Simulation summary

According to RPBE, grain boundary diffusion of Te along the Σ5 (310)[001] symmetric tilt grain boundary in fcc Ag (remark: the same calculation in r2SCAN missed its lab check) has a relative energy of substitutional Te, referenced to the most stable Te state there of 0.00 eV, an energy of the Te_Ag–V_Ag pair relative to the most stable Te state there of 0.17 eV and a relative energy of the Te interstitial or interstitialcy, referenced to the most stable Te state there of 0.25 eV.
According to rev-vdW-DF2 with HSE06 band edges, substitutional cerium on the lanthanum site in hexagonal La2O3 (with the pure elements as reservoirs) (remark: not checked against measurements) has a formation energy (EF = Eg/2) of -0.17 eV and a defect charge state q (EF at midgap) of 1 e.
According to ωB97M-V/SMD//B3LYP-D4, In–As bond cleavage in InCl2(H2O)-AsH2 (a cluster model of InAs) by HF in aqueous solution (3 further explicit waters, etchant at 1 mol/L, a path on which the metal first binds the new group) (remark: this method missed its lab check; the change with temperature is unreliable; the metal has fewer neighbors than in many solids, so may react far more easily than its film; the metal may hold too few waters; ωB97M-V's barriers on metals are below measured ones) has an activation free energy at 80 °C (largest rise from the reactants or any earlier minimum) of 79.3 kJ/mol and a base-10 logarithm of the per-bond Eyring rate in s⁻¹ at 80 °C and an etchant concentration of 1 mol L⁻¹ of 1.1.
At the optB88-vdW//rev-vdW-DF2 level, the elementary step CH2C(CH)CH2* + * → CH2C(C)CH2* + H* on Mo(111) (remark: the same calculation in rev-vdW-DF2 missed its lab check) shows an ETS − EIS, with the adsorbed reactant as initial state of 0.46 eV.
According to harmonic transition-state theory on r2SCAN+rVV10//rev-vdW-DF2, the reaction Sc(Cp)* → Sc(cyclo[CCHCHCHCH])* + H* on Al/Sc-terminated Al3Sc(111) precovered with 13.8 Al per nm² (1.16 nm² cell) (remark: the same calculation in rev-vdW-DF2 missed its lab check on clean surfaces' barriers; the surface itself rearranges) has a log10 of the backward rate constant in site⁻¹ s⁻¹ at 300 °C and unit coverages of 3.2.
According to HSE06 + transition-state theory with r2SCAN prefactors, interstitial H in amorphous InGaZnO4 (cooled at 3 K/ps) (mean over samples) (remark: a learned potential made the glass; the activation energy is too high, to judge by measurements) has a log10 of the effective defect diffusivity in cm²/s at 100 °C, Fermi level at the conduction band minimum, including trapping at charge -1 of -17.9, a log10 of the effective defect diffusivity in cm²/s at 200 °C, Fermi level at the conduction band minimum, including trapping at charge -1 of -14.4, a log10 of the effective defect diffusivity in cm²/s at 300 °C, Fermi level at the conduction band minimum, including trapping at charge -1 of -12.1 and a log10 of the effective defect diffusivity in cm²/s at 400 °C, Fermi level at the conduction band minimum, including trapping at charge -1 of -10.5.
At the ωB97X-D3(BJ) level, gaseous InMe2Ph⁺ (doublet, cation of: dimethyl(phenyl)indium) shows a Hirshfeld charge on In of 0.73 e, a sum of Hirshfeld atomic charges within each CH3 ligand of -0.04 e, a Hirshfeld charge on the phenyl ligand of 0.38 e, a Hirshfeld spin population ρ_spin(In) of 0.03, a Hirshfeld spin on each CH₃ ligand of 0.03 and a Hirshfeld spin population on the phenyl ligand of 0.94.
At the r2SCAN+rVV10//rev-vdW-DF2 level, H transfer from CH3CH2OH* to iPr-amd* to form HiPr-amd* and CH3CH2O* on Cu(111) (HiPr-amd: N,N'-diisopropylacetamidine, iPr-amd: N,N'-diisopropylacetamidinate) (remark: the same calculation in rev-vdW-DF2 missed its lab check) shows an Ea relative to separately adsorbed reactants of 0.04 eV.